First-principles data

Calculations on the gas-phase reaction MoO2Cl2 → MoOCl2 + O with r2SCAN+rVV10//PBE0-D3(BJ) (remark: not checked against measurements) yield a reaction enthalpy ΔrH at T = 298 K of 629.5 kJ mol⁻¹.

Calculations on the gas-phase insertion SiH2(CH3)2 + SiH2 → CH3SiH(CH3)SiH3 with CCSD(T)//ωB97X-D3(BJ) yield an enthalpy change of the reaction at 298 K of -220.7 kJ mol⁻¹.

With r2SCAN-D4//ωB97X-D3(BJ), we obtain for the protonolysis reaction CuI(g) + HCOOH(g) → Cu(HCOO)(g) + HI(g) (remark: the same calculation in ωB97M-V missed its lab check on transition metals' reaction enthalpies) an enthalpy change of the reaction at 298 K of 83.7 kJ mol⁻¹.

Calculations on the gas-phase reaction W(OMe)6 + H2O → W(OH)(OMe)5 + MeOH with ωB97M(2)//PBE0-D3(BJ) (remark: not checked against measurements) yield a reaction enthalpy ΔHr at T = 298 K of 18.5 kJ mol⁻¹.

Calculations on the gas-phase reaction MoOBr → MoBr + O with ωB97M-V//PBE0-D3(BJ) (remark: not checked against measurements) yield a reaction enthalpy ΔrH at T = 298 K of 583.1 kJ mol⁻¹.

Calculations on the gas-phase reaction Al(N(CH3)2)F2 → Al(CH3NCH2)F + HF with r2SCAN+rVV10//PBE0-D3(BJ) (remark: not checked against measurements) yield a reaction enthalpy ΔrH at T = 298 K of 388.6 kJ mol⁻¹.

Calculations on the gas-phase protolysis Ni(CH2CHCH2)Cp + N2H4 → Ni(NH2NH)Cp + CH3CHCH2 with CCSD(T)//ωB97X-D3(BJ) (remark: the same calculation in ωB97M-V missed its lab check on transition metals' reaction enthalpies; a large T1 diagnostic) yield an enthalpy change of the reaction at 298 K of 34.5 kJ mol⁻¹.

Calculations on the vapor-phase ligand metathesis of ZrF4 with Zn(C2H5)2 giving Zr(C2H5)F3 and Zn(C2H5)F with PW6B95-D3(BJ)//ωB97X-D3(BJ) (remark: not checked against measurements) yield an enthalpy change of the reaction at 298 K of 98.7 kJ mol⁻¹.

Calculations on the gas-phase reaction GeH3(SiMe3) → GeH2 + SiHMe3 with ωB97M(2)//PBE0-D3(BJ) (remark: not checked against measurements) yield a reaction enthalpy ΔHr at T = 298 K of 165.4 kJ mol⁻¹.

Calculations on the gas-phase reaction Al(N(CH3)2)2Cp → Al(N(CH3)2)2 + Cp with optB88-vdW//PBE0-D3(BJ) (remark: not checked against measurements) yield a reaction enthalpy ΔrH at T = 298 K of 289.0 kJ mol⁻¹.

With CCSD(T)//PBE0-D3(BJ), we obtain for the gas-phase reaction BH2OH → BH2O + H (remark: not checked against measurements; a large T1 diagnostic) a reaction enthalpy ΔrH at T = 298 K of 425.2 kJ mol⁻¹.

Calculations on the gas-phase reaction Ti(OiPr)4 + H2S → Ti(OiPr)3(SH) + iPrOH with r2SCAN-D4//PBE0-D3(BJ) (remark: not checked against measurements) yield a reaction enthalpy ΔHr at T = 298 K of 32.7 kJ mol⁻¹.

With PBE0-D3(BJ), we obtain for the gas-phase reaction W(NtBu)2(NMe2)2 + SiH4 → W(NtBu)2H(NMe2) + SiH3(NMe2) (remark: not checked against measurements) a reaction enthalpy ΔHr at T = 298 K of 23.9 kJ mol⁻¹ and a ΔrS(298 K, 1 bar) of 34 J/(mol K).

With ωB97M(2)//PBE0-D3(BJ), we obtain for the gas-phase reaction Hf(iBu)4 → HfH(iBu)3 + Me2C=CH2 (remark: not checked against measurements) a reaction enthalpy ΔHr at T = 298 K of 119.6 kJ mol⁻¹.

Calculations on the protonolysis reaction BBr3(g) + HI(g) → BBr2I(g) + HBr(g) with r2SCAN-D4//ωB97X-D3(BJ) yield an enthalpy change of the reaction at 298 K of 15.8 kJ mol⁻¹.

With ωB97M-V//PBE0-D3(BJ), we obtain for the gas-phase reaction SiMe3(NMe2) + NH3 → SiMe2(NH2)(NMe2) + CH4 a reaction enthalpy ΔHr at T = 298 K of -65.9 kJ mol⁻¹, a ΔG (298 K, 1 bar) of -64 kJ mol⁻¹, a ΔG (500 K, 1 bar) of -62 kJ mol⁻¹ and a ΔG (700 K, 1 bar) of -61 kJ mol⁻¹.

With RPBE//PBE0-D3(BJ), we obtain for the gas-phase reaction CH3C(CH3)NCCH → CH3C(CH2)NCCH + H a reaction enthalpy ΔrH at T = 298 K of 326.6 kJ mol⁻¹.

Calculations on the gas-phase protolysis WOCl4 + (CH3)3CNH2 → WO((CH3)3CNH)Cl3 + HCl with ωB97M-V//ωB97X-D3(BJ) (remark: this method missed its lab check on transition metals' reaction enthalpies) yield an enthalpy change of the reaction at 298 K of -22.0 kJ mol⁻¹, a ΔG of reaction at 100 °C and 1 bar of -10.6 kJ mol⁻¹, a ΔG of reaction at 200 °C and 1 bar of -7.1 kJ mol⁻¹, a ΔG of reaction at 300 °C and 1 bar of -3.7 kJ mol⁻¹ and a ΔG of reaction at 400 °C and 1 bar of -0.3 kJ mol⁻¹.

With ωB97M-V//PBE0-D3(BJ), we obtain for the gas-phase reaction Rh(thd)(C2H4)2 + H2 → RhH(C2H4)2 + Hthd (thd: 2,2,6,6-tetramethyl-3,5-heptanedionato) (remark: not checked against measurements) a reaction enthalpy ΔHr at T = 298 K of 129.5 kJ mol⁻¹, a ΔG (298 K, 1 bar) of 101 kJ mol⁻¹, a ΔG (500 K, 1 bar) of 82 kJ mol⁻¹ and a ΔG (700 K, 1 bar) of 63 kJ mol⁻¹.

With r2SCAN-D4//ωB97X-D3(BJ), we obtain for the formation of Y(SiH2Cl)Cl2 from YCl3 and SiH2 via gas-phase insertion (remark: the same calculation in ωB97M-V missed its lab check on transition metals' reaction enthalpies; the bond is only partly broken in the product) an enthalpy change of the reaction at 298 K of -177.3 kJ mol⁻¹.

Calculations on the gas-phase reaction SiCl3OH → SiCl2OH + Cl with rev-vdW-DF2//PBE0-D3(BJ) (remark: not checked against measurements) yield a reaction enthalpy ΔrH at T = 298 K of 446.2 kJ mol⁻¹.

Calculations on the gas-phase reaction CH3NHCH2CH2N(CH3)CH3 → CH3N(CH3)CHCH2 + CH3NH2 with r2SCAN-D4//PBE0-D3(BJ) (remark: not checked against measurements) yield a reaction enthalpy ΔrH at T = 298 K of 36.3 kJ mol⁻¹.

Calculations on the gas-phase reaction AlBr2Cl → AlBrCl + Br with r2SCAN+rVV10//PBE0-D3(BJ) (remark: not checked against measurements) yield a reaction enthalpy ΔrH at T = 298 K of 403.5 kJ mol⁻¹.

With r2SCAN-D4//ωB97X-D3(BJ), we obtain for the gas-phase reaction Ru(C2H5)Cp(CO) + Si(CH3)(OSiH3)3 → Ru(Si(OSiH3)3)(C2H5)(CH3)Cp(CO) (second reactant: a molecular model of a methyl; surface modeled: a low-k organosilicate) (remark: not checked against measurements) an enthalpy change of the reaction at 298 K of 0.3 kJ mol⁻¹.

Calculations on the gas-phase reaction Ir(C5Me5)(cod) + H2 → IrH(cod) + C5Me5H (cod: 1,5-cyclooctadiene) with PBE0-D3(BJ) (remark: not checked against measurements) yield a reaction enthalpy ΔHr at T = 298 K of 247.7 kJ mol⁻¹ and a ΔrS(298 K, 1 bar) of 84 J/(mol K).

Calculations on the gas-phase reaction Nb((CH3)3CN)(N(CH3)2)3 → Nb((CH3)3CN)(CH3NCH2)(N(CH3)2) + HN(CH3)2 with ωB97M-V//PBE0-D3(BJ) (remark: not checked against measurements) yield a reaction enthalpy ΔrH at T = 298 K of 227.3 kJ mol⁻¹.

With ωB97M-V//PBE0-D3(BJ), we obtain for the gas-phase reaction Sc(N(CH3)2)3 → Sc(N(CH3)2)2 + N(CH3)2 (remark: not checked against measurements) a reaction enthalpy ΔrH at T = 298 K of 365.5 kJ mol⁻¹.

Calculations on the gas-phase reaction GeCp2 + H2O → GeCp(OH) + CpH with r2SCAN-D4//PBE0-D3(BJ) (remark: not checked against measurements) yield a reaction enthalpy ΔHr at T = 298 K of -5.6 kJ mol⁻¹.

Calculations on the gas-phase reaction CoCl2 → CoCl + Cl with r2SCAN-D4//PBE0-D3(BJ) yield a reaction enthalpy ΔrH at T = 298 K of 425.8 kJ mol⁻¹.

Calculations on the vapor-phase ligand metathesis of TiI4 with Zn(C2H5)2 giving Ti(C2H5)I3 and Zn(C2H5)I with PBE0-D3(BJ)//ωB97X-D3(BJ) (remark: not checked against measurements) yield an enthalpy change of the reaction at 298 K of -37.4 kJ mol⁻¹.

With CCSD(T)//PBE0-D3(BJ), we obtain for the gas-phase reaction GeH3(NH2) → GeH2 + NH3 (remark: not checked against measurements) a reaction enthalpy ΔHr at T = 298 K of 143.4 kJ mol⁻¹.

With CCSD(T)//PBE0-D3(BJ), we obtain for the gas-phase reaction CH3NHCH2CH2N(CH3)CH3 → CH3NHCH2CH2NCH3 + CH3 (remark: not checked against measurements) a reaction enthalpy ΔrH at T = 298 K of 314.6 kJ mol⁻¹.